First-principles data

Within self-consistent phonons (a learned potential corrected by r²SCAN+U, on DFT's structure as the potential relaxed it when warm), WMoO6 (Fm-3m) (temperature: 600) is found to have a SCPH static frequency of the lowest-lying superlattice phonon at 600 K (ML potential corrected to the r2SCAN+U level) of -39 cm-1, a SCPH static frequency of the lowest cell-doubling mode at 600 K with a machine-learned potential corrected to r2SCAN+U of -39 cm-1, a static SCPH frequency of the lowest zone-centre optic mode at 600 K using an r2SCAN+U-corrected machine-learned potential of 22 cm-1, an anharmonicity measure σ at 600 K from SCPH with an r2SCAN+U-corrected potential of 0.91 and an anharmonicity measure σ without zero-point motion at 600 K from SCPH with an r2SCAN+U-corrected potential of 0.95.
cubic K1 Nb1 O6 W1 (F-43m) (temperature: 600) was studied in self-consistent phonons (a learned potential corrected by r²SCAN+U, on DFT's structure as the potential relaxed it when warm), where its SCPH static frequency of the lowest-lying superlattice phonon at 600 K (ML potential corrected to the r2SCAN+U level) equals 31 cm-1, its SCPH static frequency of the lowest cell-doubling mode at 600 K with a machine-learned potential corrected to r2SCAN+U equals 35 cm-1, its static SCPH frequency of the lowest zone-centre optic mode at 600 K using an r2SCAN+U-corrected machine-learned potential equals 51 cm-1, its static ω(Γ) of the lowest optical branch, if polar (SCPH, T = 600 K, ML potential corrected to r2SCAN+U) equals 51 cm-1, its anharmonicity measure σ at 600 K from SCPH with an r2SCAN+U-corrected potential equals 0.58 and its SCPH crystal volume at T = 600 K (r2SCAN+U-corrected ML potential) equals 13.41 Å³/atom.